First-principles data

Calculations on AlMe3 adsorbed on bare Si(100), with buckled dimers (p(2×2)) (coverage 0.85 per nm², reacted: split into AlC2H6 (on Si) and CH3 (on Si), 1 Al-C bond opened) with RPBE-D3//r²SCAN+rVV10 (remark: the same calculation in r2SCAN+rVV10 missed its lab check) yield a reactive adsorption energy (against half a free Al2Me6 molecule) of -1.99 eV.
Calculations on AlMe3 adsorbed on fluorinated rutile GeO2(110), with 5.6 terminal F and 5.6 bridging F per nm² (coverage 0.93 per nm², reacted: split into AlCH3 (on F and O) and C2H6 (unbound), 2 Al-C bonds opened and 1 C-C bond formed) with r²SCAN+rVV10 (remark: not checked against measurements; electrons probably enter the slab's conduction band, so it's sensitive to the cell and method; depends on the slab's thickness) yield a reactive adsorption energy (against half a free Al2Me6 molecule) of -1.59 eV.